Calculated properties

formula & space group & case & functional & remark & result \\
\hline
zinc-blende GaAs & F-43m & Ag on Ga's site, charge -2, no free-carrier scattering, 1e20 defects/cm³ & r2SCAN + T-matrix and Boltzmann transport & this method missed its lab check on dopants that give free carriers & ⟨τph-def⁻¹⟩ at 0.5 THz (mass difference only) 0.0034 ns⁻¹; ⟨τph-def⁻¹⟩ at 1 THz (mass difference only) 0.074 ns⁻¹; ⟨τph-def⁻¹⟩ at 1.5 THz (mass difference only) 0.75 ns⁻¹; ⟨τph-def⁻¹⟩ at 2 THz (mass difference only) 7.7 ns⁻¹; ⟨τph-def⁻¹⟩ at 3 THz (mass difference only) 7.3 ns⁻¹; ⟨τph-def⁻¹⟩ at 4 THz (mass difference only) 1.5 ns⁻¹ \\
4H-SiC & - & Be_{C} center, 4H structure, k site of the C sublattice, defect charge -2, 1e20 defects per cm³, phonon-carrier scattering excluded & PBEsol (partly with r2SCAN force constants) + T-matrix and Boltzmann transport & the same calculation in r2SCAN missed its lab check on dopants that give free carriers; the change in the bonds probably reaches beyond the atoms calculated & ⟨τph-def⁻¹⟩ at 2 THz (mass difference only) 0.00091 ns⁻¹; ⟨τph-def⁻¹⟩ at 3 THz (mass difference only) 0.0046 ns⁻¹; ⟨τph-def⁻¹⟩ at 4 THz (mass difference only) 0.015 ns⁻¹; ⟨τph-def⁻¹⟩ at 6 THz (mass difference only) 0.084 ns⁻¹; ⟨τph-def⁻¹⟩ at 8 THz (mass difference only) 0.35 ns⁻¹; ⟨τph-def⁻¹⟩ at 12 THz (mass difference only) 0.45 ns⁻¹ \\
zinc-blende AlAs & F-43m & Sn on Al's site, charge +1, no free-carrier scattering, 1e20 defects/cm³ & r2SCAN + T-matrix and Boltzmann transport & this method missed its lab check on dopants that give free carriers & ⟨τph-def⁻¹⟩ at 0.5 THz (mass difference only) 0.025 ns⁻¹; ⟨τph-def⁻¹⟩ at 1 THz (mass difference only) 0.53 ns⁻¹; ⟨τph-def⁻¹⟩ at 1.5 THz (mass difference only) 5.0 ns⁻¹; ⟨τph-def⁻¹⟩ at 2 THz (mass difference only) 50 ns⁻¹; ⟨τph-def⁻¹⟩ at 3 THz (mass difference only) 45 ns⁻¹; ⟨τph-def⁻¹⟩ at 4 THz (mass difference only) 30 ns⁻¹ \\
GaN & - & Mn_{Ga} center, defect density 1e20 cm-3, -1 charge state, 5 unpaired spins, electron-phonon scattering not included & r2SCAN + T-matrix and Boltzmann transport & this method missed its lab check on dopants that give free carriers; leaves out scattering by the defect's spin or reorientation & ⟨τph-def⁻¹⟩ at 1 THz (mass difference only) 0.0020 ns⁻¹; ⟨τph-def⁻¹⟩ at 1.5 THz (mass difference only) 0.010 ns⁻¹; ⟨τph-def⁻¹⟩ at 2 THz (mass difference only) 0.034 ns⁻¹; ⟨τph-def⁻¹⟩ at 3 THz (mass difference only) 0.20 ns⁻¹; ⟨τph-def⁻¹⟩ at 4 THz (mass difference only) 0.96 ns⁻¹; ⟨τph-def⁻¹⟩ at 6 THz (mass difference only) 7.0 ns⁻¹ \\